At the DFT (LDA) level, Al4CoNi (P2/m) shows a density of electronic states g(E) within roughly 0.4 eV on either side of the Fermi level of 0.279 states/eV per atom.